2H-tungsten(IV) sulfide (P6_3/mmc), substitutional Sb on the W site; DD-RSH-CAM (remark: a charge may not be stable; this method missed its lab check); minimum stable charge state -2 e
the aqueous conversion of [Cd(C6H5N3)(H2O)5]²⁺ (octahedral, singlet, ligand bound by 1 ring N, protonated at ring N) to [Cd(C6H5N3)(H2O)6]²⁺ (pentagonal bipyramidal, singlet, ligand bound by 1 ring N, protonated at ring N), balanced by liquid water; ligand, in any protonation state: benzotriazole; PBE0-D3(BJ)/SMD//B3LYP-D4 with no outer waters (remark: not checked against measurements); standard free energy change ΔG° at 25 °C 18.7 kJ/mol
gaseous SiCl3(OSiH3), name: trichloro(siloxy)silane; binary-encounter-Bethe (BEB) theory on Hartree-Fock orbitals with an ωB97M-V threshold (remark: not checked against measurements); total electron impact ionisation cross-section at 12 eV 0.0350 Å²; total electron impact ionisation cross-section at 15 eV 1.21 Å²; total electron impact ionisation cross-section at 20 eV 4.93 Å²; total electron impact ionisation cross-section at 30 eV 10.4 Å²; total electron impact ionisation cross-section at 50 eV 15.0 Å²; total electron impact ionisation cross-section at 70 eV 15.9 Å²
fluorinated monoclinic ZrO2(-111), with 18.0 F per nm², etch step *ZrF5 + HCl(g) → *ZrF5-Cl + H (on 1 O) (HCl splitting its H-Cl bond), computational cell spanning 1.33 nm² in the surface plane; RPBE//r2SCAN+rVV10 (remark: not checked against measurements; a lower path may exist; a surface atom is also pulled from its site; the surface is metastable, as it has a lower form); energy barrier from the adsorbed reactants to the transition state 1.16 eV; ΔETS vs. isolated reactants 1.46 eV; overall Ea (max. rise from any state to a later state) 1.46 eV
clean Si(001)-2x1, one subsurface Ga just under the site, reaction AsH3(g) → AsH2* + H* (dissociative adsorption) at the two atoms of one dimer (bare Si and bare Si), cell cross-section 2.36 nm² parallel to the surface; r2SCAN+rVV10; zero-point energy correction to the transition-state energy relative to the separated reactants -0.01 eV; zero-point correction to ΔE_rxn, from the separated reactants to the product 0.07 eV
fluorinated bixbyite In2O3(111) slab with 3.4 F_bridge per nm² plus 4.5 adsorbed HF per nm², removal of one surface atom as InF3(g), simulation cell with a 1.78 nm² cross-section parallel to the surface; r2SCAN+rVV10 (remark: not checked against measurements; a rebuilt layer, which a real surface needn't reach; an upper bound); lowest removal energy found among the sites, with any ligands supplied by the surface 4.93 eV
tetragonal (P42/nmc) Hf0.5Zr0.5O2 with Si on 6.25% of the cation sites, clamped to the polar phase's (111) plane at 0% biaxial strain, in its own lowest orientation, one quasi-random Hf15Zr15Si2O64 cell; HSE06 on r2SCAN+rVV10 geometries (remark: the same calculation in r2SCAN+rVV10 missed its lab check; the tetragonal cell is distorted, and is tetragonal only on average); total energy difference with respect to the Pca2_1 ferroelectric film -18.6 meV per formula unit
cation-codoped polar orthorhombic Hf0.5Zr0.5O2 containing Gd (3.12% of cation sites) and Ta (3.12% of cation sites), zero external stress, random alloy modelled by one Hf15Zr15GdTaO64 SQS; HSE06 on r2SCAN+rVV10 geometries (remark: not checked against measurements; 4f levels left out); calculated band gap Eg (counting any defect levels) 5.34 eV
low-density non-crystalline InGaZnO4 (mass density 5.24 g/cm³), O atom (neighbours Ga at 1.87 Å (which has 4 O), In at 2.03 Å (5 O), In at 2.19 Å (5 O); 2.39 Å from the defect) at an O vacancy (charge +2; the missing O was bonded to 1 In and 2 Zn; nearest metals Zn at 2.2 Å, In at 2.4 Å, Zn at 3.0 Å, Ga at 3.1 Å and Ga at 3.2 Å); LAK on r2SCAN geometries (remark: such values missed their lab check; a learned potential made the glass; the sign means little, as η is near 1); NQCC C_Q for ¹⁷O -4.05 MHz; asymmetry parameter η of the electric field gradient tensor 0.96
Zn adatom on Mo(110); RPBE//rev-vdW-DF2 (remark: the same calculation in rev-vdW-DF2 missed its lab check on binding energies); ΔG of adsorption at 200 °C and a pressure of 10 Pa, harmonic adsorbate model -0.16 eV; ΔG of adsorption at 300 °C and a pressure of 10 Pa, harmonic adsorbate model 0.04 eV; ΔG of adsorption at 400 °C and a pressure of 10 Pa, harmonic adsorbate model 0.23 eV
gaseous CFBrI2, name: bromofluorodiiodomethane; binary-encounter-Bethe (BEB) theory on Hartree-Fock orbitals with an ωB97M-V threshold (remark: not checked against measurements); maximum total electron-impact ionization cross section 15.8 Å²; electron energy at the peak of the ionisation cross section 64 eV
gas-phase dissociative electron attachment e⁻ + GaMe2(hfac) → GaMe2⁻ + hfac, hfac: hexafluoroacetylacetonato; PBE0-D3(BJ)//ωB97X-D3(BJ) (remark: not checked against measurements); thermochemical threshold at 0 K 3.93 eV
amorphous In-Ga-Zn oxide (In:Ga:Zn = 1:3:6), O atom (neighbours Ga at 1.81 Å (which has 4 O), Zn at 1.88 Å (4 O), Zn at 1.91 Å (4 O); 2.96 Å from the defect) at an O vacancy (charge +2; the missing O was bonded to 1 Ga and 3 Zn; nearest metals Zn at 2.0 Å, Zn at 2.5 Å, Zn at 2.7 Å, Ga at 2.8 Å and Ga at 3.1 Å); r2SCAN with half a core hole (remark: such values missed their lab check; a learned potential made the glass; includes a lasting rearrangement of the glass); shift in the O K-edge absorption threshold with respect to the same atom without the defect -0.36 eV; O K-edge XAS centroid shift vs. the same atom in the defect-free structure 0.32 eV
electron-induced heterolytic dissociation MoCl2(CO)2 → MoCl2(CO)⁻ + CO⁺ in the gas phase; ωB97M-V//ωB97X-D3(BJ) (remark: not checked against measurements); thermochemical threshold at 0 K 13.38 eV
isolated Ni⁰–La⁰ atom pair, lowest state found, referenced to the free atoms; scalar-relativistic r2SCAN (remark: not checked against measurements; r2SCAN's free La atom has a configuration that isn't the lowest in CCSD(T)); potential energy of interaction with the atoms 1.6 Å apart 2.853 eV; potential energy of interaction with the atoms 1.8 Å apart -1.769 eV; potential energy of interaction with the atoms 2 Å apart -3.284 eV
gas-phase reaction Sc(iPr-amd)3 → Sc(iPr-amd)2 + iPr-amd, iPr-amd: N,N'-diisopropylacetamidinato; a collision-limit estimate on ωB97M-V//PBE0-D3(BJ) (remark: not checked against measurements); log10 of the upper limit to the high-pressure-limit rate constant (s⁻¹) at 200 °C -30.5; log10 of the upper limit to the high-pressure-limit rate constant (s⁻¹) at 300 °C -21.3; log10 of the upper limit to the high-pressure-limit rate constant (s⁻¹) at 400 °C -14.8
RuAl (ruthenium monoaluminide) (Pm-3m), isolated 1.05 nm thick (110) slab, thickness of 5 atomic planes; PBEsol on rescaled r2SCAN geometries (remark: functionals differ widely on its moments); DOS at EF 0.960 states/(eV atom)
a free-standing (110) film of 8 cation layers cut from tetragonal (P42/nmc) HfO2, indexed on a 3.6 × 3.6 × 5.2 Å cell, in-plane lattice relaxed, with areas as cut, bare; r2SCAN+rVV10 (remark: the same calculation in HSE06 missed its lab check; the k-mesh can miss a band edge); ionization energy from the bulk VBM averaged over both surfaces 8.36 eV
Ta2Si (ditantalum silicide) (I4/mcm), off-stoichiometric, +0.2 at.% Ta; PBEsol + transition-state theory with r2SCAN vibrations (remark: the same calculation in r2SCAN missed its lab check on diffusion in compounds; a lower path may exist); local Arrhenius slope −kB ∂ln D/∂(1/T) at 300 °C for net-transport, non-tracer D of Si along c 1.93 eV; lg D of Si parallel to c at 100 °C, mass-transport diffusivity rather than tracer diffusivity, D in cm² s⁻¹ -28.8; lg D of Si parallel to c at 300 °C, mass-transport diffusivity rather than tracer diffusivity, D in cm² s⁻¹ -19.7; lg D of Si parallel to c at 400 °C, mass-transport diffusivity rather than tracer diffusivity, D in cm² s⁻¹ -17.2
pristine Ru(0001), reaction [C4H7O]* + Hf(OtBu)4 → OtBu* + [C4H7O]Hf(OtBu)3* (Hf(OtBu)4 = tetrakis(tert-butoxo)hafnium) at a full inhibitor layer of butanal (bound by butanal → C4H7O* + ½ H2; 3.8 per nm²), less one molecule per cell,, lateral cell area 1.57 nm², under 10 Pa of gas; transition-state theory on rev-vdW-DF2//r2SCAN+rVV10 (remark: not checked against measurements; with estimated vibrations); log10 of the forward rate constant from the adsorbed state (s⁻¹) at 250 °C -11.7
bare Ir(111), C atom (in CH3; bonded to 3 H, and to 2 Ir of the surface; one of 2 alike) of reacted SiMe3(NHSiMe3) (split into C4H13NSi2 (on Ir) and 2 × CH3 (on Ir)), coverage 0.98 per nm²; PBEsol ΔSCF on r2SCAN+rVV10 geometries (remark: not checked against measurements; other products may be lower); core-level C 1s binding-energy shift (relative to C bonded to 3 H and Si in gaseous SiMe3(NHSiMe3), after adding the adsorbate-free surface's work function) 0.64 eV
isolated Ca⁰–Hg⁰ atom pair, energies in the center-of-mass system, classical scattering by the repulsive branch of the lowest state identified; scalar-relativistic ωB97M-V (remark: not checked against measurements); cross section for momentum transfer at an energy of 100 eV 4.68 Å²; cross section for momentum transfer at an energy of 300 eV 2.86 Å²; cross section for momentum transfer at an energy of 1000 eV 1.57 Å²; cross section for momentum transfer at an energy of 3000 eV 0.823 Å²
the (-201) twin boundary in β-Ga2O3; r2SCAN (remark: not checked against measurements); W_sep (to plain, relaxed crystal faces) 1.89 J m-2; perfect-crystal cleavage energy for the planes of the boundary 2.15 J m-2
CH3CH2NHCH3 adsorbed on Ni(111); r2SCAN+rVV10//rev-vdW-DF2 (remark: the same calculation in rev-vdW-DF2 missed its lab check on binding energies); ΔG of adsorption at 200 °C and a pressure of 10 Pa, harmonic adsorbate model -0.01 eV; ΔG of adsorption at 300 °C and a pressure of 10 Pa, harmonic adsorbate model 0.25 eV; ΔG of adsorption at 400 °C and a pressure of 10 Pa, harmonic adsorbate model 0.51 eV